Computed values

- Cl at the coincidence interface of Cu(111) with two sheets of 2H-MoS2, solute coverage 1 atom per 1.04 nm², 19:12 coincidence cell, 6.6° rotation, MoS2 strained -0.2% and -0.2%: r²SCAN+rVV10 (remark: not checked against measurements; an idealized interface, with no sites tried inside the MoS2) free-surface segregation energy of a substitutional solute in copper, segregated to the Cu fracture surface (negative if bound) -3.86 eV